Calculated properties

[PBEsol on HSE06 bands with spin–orbit coupling] Li₅PS (No. 123): electron mobility at 300 K (mean over directions) = 73.77 cm²/(V s), electron mobility at 300 K (in the basal plane) = 73.23 cm²/(V s), electron mobility at 300 K (along c) = 74.84 cm²/(V s), hole mobility at 300 K (mean over directions) = 36.10 cm²/(V s), hole mobility at 300 K (in the basal plane) = 52.47 cm²/(V s), hole mobility at 300 K (along c) = 3.354 cm²/(V s)
[r2SCAN+SOC] BeMgSi₂As₄ (No. 121): volume = 21 Å³ per atom